beta-FeNaO₂ by MS2 → enthalpy of formation -1.6 eV per atom; vs measured: formation enthalpy -698.3 kJ/mol, or -1.809 eV/atom (orthorhombic, 298 K)